DFT results

| Compound | Case | Method | Remark | Result |
|---|---|---|---|---|
| amorphous In-Ga-Zn oxide (In:Ga:Zn = 1:4:1) | O atom (bonded to 2 Ga and 1 Zn; 3.44 Å from the defect) at interstitial H (charge +1; as a hydroxyl; nearest metals Ga at 2.3 Å, Zn at 2.3 Å, Ga at 2.4 Å, Ga at 2.5 Å and In at 2.8 Å) | r2SCAN meta-GGA | such values missed their lab check; a learned potential made the glass | ¹⁷O C_Q 6.23 MHz; EFG asymmetry parameter η 0.36 |
| amorphous In-Zn oxide (In:Zn = 1:3) | O atom (bonded to 1 In and 3 Zn; 3.03 Å from the defect) at interstitial H (charge +1; as a hydroxyl; nearest metals Zn at 2.4 Å, In at 2.5 Å, Zn at 2.5 Å, In at 2.6 Å and Zn at 3.0 Å) | HSE06 on r2SCAN geometries | such values missed their lab check; a learned potential made the glass | ¹⁷O C_Q -2.11 MHz |
| amorphous In-Ga-Zn oxide (In:Ga:Zn = 3:2:1) | O atom (bonded to 1 In, 1 Ga and 1 Zn; 2.43 Å from the defect) at an O vacancy holding one H (charge -1; as H on metal; the missing O was bonded to 2 In, 1 Ga and 1 Zn; nearest metals Zn at 1.8 Å, Ga at 2.0 Å, In at 2.2 Å, In at 2.6 Å and In at 3.3 Å) | HSE06 on r2SCAN geometries | such values missed their lab check; a learned potential made the glass; it may ionize in a larger cell; metals trap two of the electrons, and in HSE06 such forms are almost never as stable as charge +1; includes a lasting rearrangement of the glass | ¹⁷O C_Q 3.77 MHz |
| a-InGaO (In:Ga = 1:5) | O atom (bonded to 4 Ga; 3.89 Å from the defect) at interstitial H (charge -1; as H on metal; nearest metals Ga at 1.6 Å, Ga at 1.7 Å, Ga at 2.7 Å, Ga at 3.1 Å and Ga at 3.1 Å) | r2SCAN meta-GGA | such values missed their lab check; a learned potential made the glass; usually not the lowest form at this charge; the sign means little, as η is near 1 | ¹⁷O C_Q -3.19 MHz; EFG asymmetry parameter η 0.94 |
| amorphous Ga-Zn oxide (Ga:Zn = 2:1) | O atom (bonded to 2 Ga and 1 Zn; to 2 Ga and 2 Zn without the defect; 3.75 Å from the defect) at an O vacancy holding one H (charge -1; as H on metal; the missing O was bonded to 2 Ga and 1 Zn; nearest metals Ga at 1.7 Å, Zn at 2.0 Å, Ga at 2.5 Å, Zn at 3.0 Å and Ga at 3.1 Å) | HSE06 on r2SCAN geometries | such values missed their lab check; a learned potential made the glass; metals trap two of the electrons | ¹⁷O C_Q 3.68 MHz |
| a-InZnO (In:Zn = 1:2) | O atom (bonded to 1 In and 3 Zn at 1.95 to 2.51 Å), defect-free, quenched sample 6 | HSE06 on r2SCAN geometries | such values missed their lab check; a learned potential made the glass | ¹⁷O C_Q 4.81 MHz |
| amorphous oxide with a metal composition of In:Ga:Zn = 3:1:1 | O atom (bonded to 1 In, 1 Ga and 1 Zn; to 2 In, 1 Ga and 1 Zn without the defect; 3.77 Å from the defect) at interstitial H (charge -1; as a hydroxyl; nearest metals In at 2.4 Å, In at 2.7 Å, In at 2.7 Å, In at 3.0 Å and Ga at 3.2 Å) | r2SCAN meta-GGA | such values missed their lab check; a learned potential made the glass; the structure isn't a minimum in HSE06; it may ionize in a larger cell; metals trap two of the electrons, and in HSE06 such forms are almost never as stable as charge +1; the sign means little, as η is near 1 | ¹⁷O C_Q -4.22 MHz; EFG asymmetry parameter η 0.97 |
| amorphous In-Zn oxide (In:Zn = 5:1) | O atom (neighbours Zn at 2.00 Å (which has 4 O), In at 2.11 Å (5 O), In at 2.19 Å (6 O), In at 2.41 Å (5 O); 3.24 Å from the defect) at an O vacancy (charge 0; the missing O was bonded to 3 In; nearest metals In at 1.7 Å, In at 1.8 Å, In at 2.1 Å, In at 3.5 Å and In at 3.8 Å) | LAK on r2SCAN geometries | such values missed their lab check; a learned potential made the glass; it may ionize in a larger cell | ¹⁷O C_Q 1.08 MHz; EFG asymmetry parameter η 0.19 |